Calculated properties

compound	space group	system	theory	remark	result
pristine Mo(110) slab	-	band of the antisymmetric C-H stretch of CH3 bonded to C (the highest in wavenumber of 3 such; one mode per cell) at the reacting site after the step ZnEt2 → ZnEt* + Et*, cell area 1.1 nm²	PBEsol	such values missed their lab check in r2SCAN+rVV10; the product may have lower forms	harmonic wavenumber 3051 cm-1
gas-phase dissociative ionization e⁻ + Mg(EtCp)F → MgF + EtCp⁺ + 2 e⁻	-	-	PBE0-D3(BJ)//ωB97X-D3(BJ)	not checked against measurements; a ground state's spin is unsure	thermochemical reaction threshold ΔE(0 K) 11.15 eV
amorphous In-Ga-Zn-O (In:Ga:Zn = 3:2:1)	-	H atom (neighbours Zn at 1.66 Å (which has 3 O), Ga at 1.74 Å (4 O); nearest O at 2.50 and 2.58 Å) at an O vacancy holding one H (charge -1; as H on metal; the missing O was bonded to 1 In, 1 Ga and 1 Zn; nearest metals In at 1.9 Å, Ga at 2.0 Å, Zn at 2.4 Å, In at 2.5 Å and Ga at 3.0 Å)	LAK on r2SCAN geometries	such values missed their lab check, which had only other elements; a learned potential made the glass; it may ionize in a larger cell; metals trap two of the electrons, and in HSE06 such forms are almost never as stable as charge +1; includes a lasting rearrangement of the glass	C_Q (e²qQ/h) of ²H 0.052 MHz; η (EFG) 0.60
a bilayer of WSSe (S-W-Se from the bottom) on WSSe (Se-W-S from the bottom) sliding from AbA BcB to AbA CaC stacking	-	under a vertical pressure of 1 GPa, sites lettered from the bottom, anions in capitals	optB86b-vdW	the same calculation in r2SCAN+rVV10 missed its lab check; sensitive to the choice of valence shells	shear DW width (FK model) 3.52 nm
bond-switching model of amorphous SiO$_{2}$ at normal density	-	reaction Si-O + HCl → Si-Cl + H-O of one molecule with one Si-O bond, for one representative 1.62 Å Si–O bond, attacked Si coordinated by 4 O, leaving O by 2 Si, Si–O–Si angle 127°	transition-state theory on r2SCAN+rVV10	not checked against measurements; the glass is a bond-switching model; may be several orders of magnitude too high; the highest of 2 saddles; rough, as the saddle's unstable mode wasn't resolved; no tunnelling or back reaction	log₁₀ of the elementary-step rate constant in s⁻¹ once the molecule has reached the bond, at 25 °C -27.3; log10 of the number of reactions per bond per second at 25 °C when equilibrated with the gas at 1 bar -29.3
bare monoclinic HfO2(-111)	-	surface Hf atom (bonded to 6 O and H; 1.4 Å below the adsorbate-free surface's top heavy atom) beside intact adsorbed SiH2(NHtBu)2, coverage 0.76 per nm²	PBEsol ΔSCF on r2SCAN+rVV10 geometries	its lab check passed, but had no case like this; at best metastable, as a reacted form is lower; less sure for a transition metal in a compound	Hf 4f7/2 binding energy shift relative to the substrate peak 0.03 eV
the reaction ScBr3* → ScBr2* + Br* on Al/Sc-terminated Al3Sc(111) precovered with 8.6 CH3 per nm²	-	1.16 nm² cell	harmonic transition-state theory on RPBE//rev-vdW-DF2	the barrier may be too high, as the path starts above the reactants' lowest state; the saddle has no imaginary mode on a rigid slab; may be too fast, as any rise to the separated fragments isn't counted	decadic logarithm of the reactive sticking coefficient at 300 °C in the absence of blocking by the layer -22.9
transition state for the gas-phase ligand-exchange reaction SiHCl$_{3}$ + In(CH$_{3}$)$_{3}$ → SiHCl$_{2}$CH$_{3}$ + In(CH$_{3}$)$_{2}$Cl	-	on the S = 0 spin surface	ωB97X-D3(BJ)	-	forming In–Cl bond length 2.60 Å; MBO(In···Cl) for the bond being formed 0.33
[Ru(C$_{2}$O$_{4}$)$_{2}$(H$_{2}$O)$_{2}$]⁻ = [Ru(C$_{2}$O$_{4}$)$_{2}$(OH)(H$_{2}$O)]²⁻ + H⁺ (aqueous)	-	ligand, in any protonation state: oxalate	LC-ωPBE-D3(BJ)/SMD//B3LYP-D4 with no outer waters and a literature proton hydration energy	the same calculation in ωB97M-V/SMD missed its lab check; the method's mean absolute error on like measurements is 4.1 log units	acidity constant pK_a at 25 °C 6.2
an O vacancy near the interface of Hf0.5Zr0.5O2/SiO2 on Si(001)	-	1.0 Å into the amorphous SiO2 from interface 4, the lower (001) face of Si against SiO2, at a site bonded to 2 Si	r2SCAN	one site in one model; a metastable level in HSE06; not converged with the cell's size; the same calculation in HSE06 missed its lab check	+2/+1 CTL with respect to the VBM of Si 0.38 eV
α-Al$_{2}$O$_{3}$(0001) slab with a fluorinated surface holding 10.2 F per nm²	-	ligand transfer F* + SiHCl(CH3)2 → Cl* + SiHF(CH3)2, which hands Cl to a top Al atom (originally bonded to 2 O and 2 F), 1.37 nm² surface cell	r2SCAN+rVV10	this method missed its lab check on barriers; a more strongly bound state lies off this path; the starting site has a lower form	overall barrier including desorption (largest rise from any state to a later one) 0.65 eV
gallium zinc oxide (amorphous, 1 Ga per 1 Zn)	-	O atom (bonded to 2 Ga and 1 Zn at 1.84 to 1.93 Å), quenched structure 7, no defects	r2SCAN with semicore states	such values missed their lab check; a learned potential made the glass	electric quadrupole coupling constant C_Q of the O-17 nucleus 4.49 MHz
one Ar atom on free-standing graphene with a four-atom hole (one C and its three neighbours)	-	-	transition-state theory on RPBE-D3(0) on r2SCAN+rVV10 geometries	not checked against measurements; assumes that the spin changes freely; rough, by a factor of ten or more; no tunnelling	log10(rate/s⁻¹) for single-pore barrier crossing from the gas (p = 1 bar, T = 25 °C) -94.1; log10(rate/s⁻¹) for single-pore barrier crossing from the gas (p = 1 bar, T = 400 °C) -38.6
4H-SiC	P63mc	Mg on Si's site next to interstitial O, 4H polytype, charge -1, spin 1/2, on the quasi-cubic site of Si, about Cs symmetry, nucleus: C with 1 O at 1.35 Å, 2 Si at 1.81 Å and 1 Mg at 2.34 Å, with the most spin	PBEsol on HSE06 geometries	-	¹³C Fermi contact term a 52.6 MHz; dipolar ¹³C hyperfine coupling constant T (A∥ = a$_{iso}$ + 2T) 56.4 MHz; site spin magnetisation (Voronoi-cell integration) 0.562 electrons
interstitial Ag in p-OSG (SiCOH), CH3/Si = 2/3	-	averaged over cells with only the lowest-energy site of each counted	DD-PBE0 on r2SCAN geometries	not checked against measurements; the glass is a bond-switching model	(+1/0) CTL above the VBM 6.57 eV; acceptor ionization energy (0/−1) 7.91 eV
Dy/F co-substituted rutile TiO$_{2}$ (1 Ti-site Dy and 1 O-site F per 16 f.u.)	-	energetically most favorable arrangement found, stress-free monoclinic cell (Cm), referred to ideal rutile axes with a ≤ b	PBEsol	not checked against measurements; the rutile cell can't hold a distortion that may lower it; the cell is polar, so this may be a frozen ferroelectric's response; undoped rutile TiO2 comes out much too soft; includes local shifts around the defects	P$_{ionic}$ from formal oxidation states 9.7 μC/cm2